Crystal, Space group, Case, Functional, Remark, Result
amorphous Ga-Zn-O with Ga:Zn = 2:1, -, "Ga atom (bonded to 4 O; 2.96 Å from the defect) at an O vacancy holding one H (charge +1; as H on metal; the missing O was bonded to 3 Ga; nearest metals Ga at 1.9 Å, Ga at 2.4 Å, Ga at 2.6 Å, Ga at 3.0 Å and Zn at 3.3 Å)", HSE06 on r²SCAN geometries, such values missed their lab check; a learned potential made the glass; includes a lasting rearrangement of the glass, ⁷¹Ga NMR quadrupolar coupling parameter C_Q 20.7 MHz
Ti(NEtMe)4 adsorbed on α-cristobalite SiO2(101) with 4.9 single silanols per nm², -, "intact molecule, surface coverage 0.61 nm^-2", rev-vdW-DF2//r²SCAN+rVV10, "the same calculation in r2SCAN+rVV10 missed its lab check; at best metastable, as a reacted form is lower in r2SCAN+rVV10", adsorbate binding energy Eb (more negative = stronger binding) -1.10 eV
"slab model of the orthorhombic Pca21 Hf0.5Zr0.5O2 (111) surface (free-standing, 5 cation layers)", -, "polar axis along c, alternating Hf and Zr planes, 2 H2O adsorbed per 45 Å² surface cell on each side", one-shot HSE06 on r²SCAN+rVV10 orbitals and geometries, not checked against measurements; sensitive to the arrangement of H; the k-mesh can miss a band edge, ionization potential E_vac − E_VBM at the positively polarized surface 6.50 eV; VBM depth below the vacuum level of the negative polar face 7.93 eV; electron affinity (EA) on the face with positive polarisation charge 1.86 eV; χ (P⁻ surface) 3.29 eV; computed band-gap energy (counting any surface states) 4.64 eV
amorphous HfO2 on amorphous SiO2, -, O atom (bonded to 3 Hf at 2.00 to 2.20 Å; 3.5 Å from the defect's centre; 4.3 Å into the amorphous HfO2 from the interface) at interstitial H (charge -1; 3.0 Å into the amorphous HfO2 from the interface) in a stack, HSE06 ΔSCF, atoms' shifts narrowly missed their lab check; one small model of the interface, O 1s binding energy shift with respect to the same atom without the defect -0.15 eV
silicon (Si), -, "carbon–aluminum defect pair (C_{Si}–Al_{Si}), charge -1, C3v symmetry, local vibrational mode: the highest of 2, 2-fold degenerate", HSE06 at r²SCAN's lattice, -, "harmonic vibrational frequency (64-site supercell, single k-point) 644 cm^-1"
gas-phase dissociation WEtF5 → WEtF4 + F, -, -, B2GP-PLYP-D3(BJ)//ωB97X-D3(BJ), not checked against measurements, ΔE_diss(0 K) 4.26 eV
"SiH2 adsorbed on fluorinated α-Al2O3(0001), with 15.3 bridging F per nm²", -, "coverage 0.73 per nm², reacted: SiH2F (with F from the surface, on Al)", HSE06-D3//r²SCAN+rVV10, not checked against measurements; other products may be lower, "adsorption energy with surface reaction, referenced to the gas-phase molecule (exothermic negative) -0.74 eV"
gas-phase reaction TiCp2Me2 + HF → TiCpMe2F + CpH, -, -, transition-state theory on CCSD(T)//PBE0-D3(BJ), not checked against measurements; the barrier from the reactants' complex may be much higher, log10 k_eff (s⁻¹) per molecule at 100 Pa co-reactant pressure and 200 °C -6.6; log10 k_eff (s⁻¹) per molecule at 100 Pa co-reactant pressure and 300 °C -4.9; log10 k_eff (s⁻¹) per molecule at 100 Pa co-reactant pressure and 400 °C -3.6
HCOO(ads) → HCO(ads) + O(ads) on the Mo(111) surface, -, -, optB88-vdW//rev-vdW-DF2, the same calculation in rev-vdW-DF2 missed its lab check, Ea from the adsorbed reactant 0.74 eV
tetragonal (P42/nmc) Hf0.5Zr0.5O2 with Sr on 3.12% of the cation sites and compensating vacancies on 1.56% of the O sites, -, "clamped to the polar phase's (111) plane at 0% biaxial strain, in its own lowest orientation, one quasi-random Zr16Hf15SrO63 cell", r²SCAN+rVV10, not checked against measurements, mean electronic dielectric constant 4.88
MoCl5 adsorbed at the bare (110) facet of RuO2, -, "intact molecule, surface coverage 0.85 nm^-2", r²SCAN+rVV10, "the slab's magnetism is unchecked; the slab's magnetism is probably much exaggerated; at best metastable, as a reacted form is lower in r2SCAN+rVV10", shortest bond from adsorbate Cl to surface Ru 2.40 angstrom; maximum change in Mo–Cl bond length upon adsorption 0.296 angstrom
a free-standing (101) film of 12 cation layers cut from polar orthorhombic (Pca21) HfO2, -, "polar axis c, with 3 H2O taken up on each face and 1 × (H⁺ taken off on the positive face and H⁺ added on the negative face) per 36 Å² cell", r²SCAN+rVV10, not checked against measurements, "effective coordination number in cation layer 1, counted from the positively polarized surface 6.2; effective coordination number in cation layer 2, counted from the positively polarized surface 7.2; effective coordination number in cation layer 3, counted from the positively polarized surface 6.8; effective coordination number in cation layer 4, counted from the positively polarized surface 6.8; effective coordination number in cation layer 5, counted from the positively polarized surface 6.8; effective coordination number in cation layer 6, counted from the positively polarized surface 6.8"
"Co_n (n = 5) on O-precovered Ru(0001) (¼ ML O in hcp hollows, 2×2 periodicity)", -, no chemical reaction with the support, RPBE, the same calculation in r2SCAN+rVV10 missed its lab check; rests on an intact structure that is metastable against reacting with the surface, energy of the heaped or upright form less the flat-lying form 0.13 eV
intermediate in the aqueous oxidation of the Ge-H bond of GeH(GeH3)F-H (a cluster model of germanium) by HO2⁻, -, "3 further explicit waters, etchant at 1 mol/L, multistep oxidation; at this point: adduct", B3LYP-D4/C-PCM, -, Ge–H distance to the leaving group 1.539 angstrom; new-bond length d(Ge–O) 2.022 angstrom; bond angle between the newly attached and departing groups 94 °
"clean Si(001)-2×1, with its top layer of Ge", -, "reaction Pb (adatom) + Ge (top layer) → Pb (top layer) + Ge (adatom) (incorporation of an adatom), calculated in a cell of 2.36 square nanometers", r²SCAN+rVV10, -, "change in the cell's outward dipole (with Pb in the top layer, and the Ge atom that it displaced as an adatom nearby, from the slab with Pb as an adatom) -0.07 e Å"
amorphous In-Ga-Zn oxide (In:Ga:Zn = 2:1:3), -, "O atom (bonded to 1 In and 3 Zn; 3.35 Å from the defect) at interstitial H (charge +1; as a hydroxyl; nearest metals In at 2.3 Å, Zn at 2.5 Å, In at 2.6 Å, Zn at 3.0 Å and In at 3.1 Å)", DFT-r2SCAN, "not checked against measurements; a learned potential made the glass; without the cell's charged background, about 0.2 eV higher per unit of positive charge; with the core hole its sign may differ", "O 1s binding energy shift without final-state effects, relative to the O average in the defect-free film -0.28 eV; initial-state O 1s core-level binding energy shift relative to the same atom in the defect-free structure 0.12 eV"
a shorted capacitor of polar (Pca21) Hf0.5Zr0.5O2 (001) between Rh(110) electrodes, -, "8 cation planes thick, ordered alloy, fcc Rh strained to fit the film, abrupt single-domain model, polarization counted from cubic fluorite, polarized from bottom to top, with one O moved from the film's outermost layer into the electrode at the top interface, one per 79 Å², neutral cell, planes counted from the interface that the polarization points away from", r²SCAN+rVV10, not checked against measurements, ΔE_band relative to EF at cation plane no. 1 (defective − defect-free) -0.10 eV; ΔE_band relative to EF at cation plane no. 2 (defective − defect-free) -0.15 eV; ΔE_band relative to EF at cation plane no. 3 (defective − defect-free) -0.23 eV; ΔE_band relative to EF at cation plane no. 4 (defective − defect-free) -0.31 eV; ΔE_band relative to EF at cation plane no. 5 (defective − defect-free) -0.38 eV; ΔE_band relative to EF at cation plane no. 6 (defective − defect-free) -0.44 eV
tetragonal-phase ZrO2 with space group P42/nmc, -, "-2% biaxial strain relative to the polar phase's (111) plane, lowest-energy orientation for this phase", r²SCAN+rVV10, this method missed its lab check, "orientationally averaged static dielectric constant, clamped cell 47.5; static εzz at fixed strain, z along the film normal and the fourfold axis at about 55° to z 66.5; smallest principal value of εr^S (static) 17.9; intermediate principal value of the clamped static dielectric tensor 39.2; largest principal static dielectric constant at fixed strain 85.3"
CH2CH surface species on a Mo5Si3(110) slab with silicon termination, -, -, rev-vdW-DF2, this method missed its lab check, formation energy ΔEf with respect to gaseous CH4 and H2 1.62 eV
4H-silicon carbide, "P6_3mc, #186", "fluorine–fluorine defect pair (F_{i}–F_{C}), 4H polytype, charge +1, spin 1/2, on the quasi-cubic site of C, about C1 symmetry, nucleus: F with 2 Si at 1.76 to 1.82 Å, part of the defect, 1.82 Å from the atom with the most spin", DD-PBE0 on HSE06 geometries, probably depends on the cell's size, a_iso(¹⁹F) 773 MHz; axial component b of the fluorine-19 hyperfine interaction (A∥ = a_iso + 2b) 6.91 MHz; Voronoi spin population of the atom 0.031 electrons
gaseous SiBr2I, -, name: dibromoiodosilyl radical, PBE0-D3(BJ)//ωB97X-D3(BJ), not checked against measurements, ionization energy without geometry relaxation 8.46 eV; vertical first electron affinity 2.14 eV; EA_adiab 3.04 eV; anion vertical electron detachment energy (VEDE) 3.64 eV
reaction IrCp(CO)2(g) + SiHCl3(g) + 3/2 H2(g) → IrSi(s) + CpH(g) + 2 CO(g) + 3 HCl(g), -, -, CCSD(T) with measured sublimation enthalpies and rev-vdW-DF2's formation energy of the solid, -, reaction enthalpy at 298 K 1.74 eV
the reaction Al(CH3)3* + TaF5* → Al(CH3)3F* + TaF4* on Al-terminated Al3Ta(110), -, -, harmonic transition-state theory on RPBE//rev-vdW-DF2, further bonds break past the saddle, "log10 of the forward rate constant in site⁻¹ s⁻¹ at 200 °C and unit coverages -2.7; log10 of the forward rate constant in site⁻¹ s⁻¹ at 300 °C and unit coverages 0.3; log10 of the forward rate constant in site⁻¹ s⁻¹ at 400 °C and unit coverages 2.4; log10 of the site-normalized backward rate constant in s⁻¹ at unit coverages, 300 °C -6.3"
CH3C(O)CHC(O)CH2O(ads) → CH3C(O)CHC(CH2)O(ads) + O(ads) on the Cu(111) surface, -, -, harmonic transition-state theory on RPBE//rev-vdW-DF2, -, "log10 of the rate constant of the forward reaction in s⁻¹ at 200 °C 2.4; log10 of the rate constant of the forward reaction in s⁻¹ at 300 °C 4.2; log10 of the rate constant of the forward reaction in s⁻¹ at 400 °C 5.5; log10 of the site-normalized backward rate constant in s⁻¹ at unit coverages, 300 °C 7.1"
the aqueous cleavage of the Si-Ge bond of SiH2(GeH3)-GeH3 (a cluster model of SiGe) by F⁻ with NH4⁺, -, "3 further explicit waters, etchant at 1 mol/L, its parts already together, direct path with no adduct", B3LYP-D4/C-PCM, "this method missed its lab check; rough, as its top isn't a saddle; a lower path may exist; ωB97M-V's barriers for Ge and SiGe are far above those from measured etch rates", ΔG(lower → upper point) at T = 25 °C using the barrier-determining pair from ωB97M-V 113.6 kJ mol⁻¹
reaction [Ga(H2O)6]³⁺ + C4H2O4²⁻ ⇌ [Ga(C4H2O4)(H2O)4]⁺ + 2 H2O in aqueous solution, -, "ligand, in any protonation state: maleate", PBE0-D3(BJ)/SMD//B3LYP-D4 with 12 explicit outer waters, the same calculation in ωB97M-V/SMD missed its lab check; the method's mean absolute error on like measurements is 2.2 log units, log K for binding at 25 °C 9.4
hexagonal SnNb3S6, "P6_322, #182", r2SCAN-optimized geometry, DFT-PBEsol, -, ⟨vF⟩ 3.71 ×10⁵ m/s
antiparallel bilayer of WSi2N4 in AbBcBbA BaAcAaB stacking, -, "site letters run upward through the stack, cations lowercase and anions uppercase", rev-vdW-DF2, not checked against measurements, rigid-layer shear (C) mode frequency 20.4 cm^-1; out-of-plane rigid-layer mode frequency 28.7 cm^-1
amorphous InGaZnO4 quenched at 270 K/ps, -, "Zn atom (bonded to 4 O; 2.42 Å from the defect) (the higher in coupling of 2 such) at an O vacancy holding two H (charge +2; as one H on metal and a hydroxyl; the missing O was bonded to 2 Ga and 1 Zn; nearest metals Ga at 1.8 Å, Zn at 1.9 Å, Ga at 2.4 Å, In at 2.8 Å and Zn at 3.6 Å)", HSE06 on r²SCAN geometries, such values missed their lab check; a learned potential made the glass; includes a lasting rearrangement of the glass, ⁶⁷Zn quadrupolar coupling constant C_Q 29.0 MHz
O_i in a-In-Ga-Zn-O (In:Ga:Zn = 1:3:6), -, "at a site where it rests at charge 0 as a peroxide ion, with O bonded to Ga at 1.92 Å, Zn at 2.13 Å, Zn at 2.19 Å, and O bonded to Zn at 2.08 Å, Ga at 2.08 Å, Fermi level at the conduction band minimum, against ½O2", HISS, "a learned potential made the glass; not checked against measurements, and a related check on crystals missed; one site in one model; includes a lasting rearrangement of the glass", ΔEf (charge -2) -2.32 eV
pair of neutral Ti and Mn atoms in vacuum, -, "lowest potential curve found, separated-atom asymptote set to zero", scalar-relativistic CCSD(T), not checked against measurements, pair interaction energy at an interatomic distance of 0.6 Å 530.0 eV; pair interaction energy at an interatomic distance of 0.7 Å 280.7 eV; pair interaction energy at an interatomic distance of 0.8 Å 155.0 eV; pair interaction energy at an interatomic distance of 0.9 Å 88.63 eV; pair interaction energy at an interatomic distance of 1 Å 51.16 eV; pair interaction energy at an interatomic distance of 1.1 Å 28.67 eV
indium-doped Si3Ge (P-4m2) with [In_Si] = 1.5×10²¹ cm⁻³ (4.17% of that sublattice), -, "ordered alloy, periodic array of neutral dopants, site beside 2 Si and 2 Ge, at the undoped r2SCAN lattice, site symmetry mm2, no spin-orbit coupling", HSE06 on r²SCAN geometries, "not checked against measurements; another form is close in energy, and other methods may prefer it", Ω_cell × rms hole–dopant matrix element Mkk′ for k and k′ 0.81 Å⁻¹ apart at 0.34 eV from the band edge 160 eV Å³